[rev-vdW-DF2] α-cristobalite SiO2(101) surface with 4.9 single silanol groups per nm², band of the C-H stretch of CH bonded to two C and Zr (5 modes per cell) at the reacting site after the step O-SiMe3* + ZrCp(NMe2)3 → O-Zr(C5H5)(NMe2)2* + SiMe3(NMe2) (earlier: SiMe3(NMe2) binds at O-H and loses NMe2 as HNMe2), 1.6 nm² surface cell (remark: such values missed their lab check in r2SCAN+rVV10; the product may have lower forms): harmonic band position averaged over modes with intensities as weights = 3146 1/cm